First-principles data

* TaWMo2S5Se3 [Pm]: LDA (remark: doubtful: it includes the strain energy of another functional's geometry) ΔE_mix vs. Pm W₂Mo₂S₅Se₃ and Pm Ta₂Mo₂S₅Se₃ 4.058 meV/atom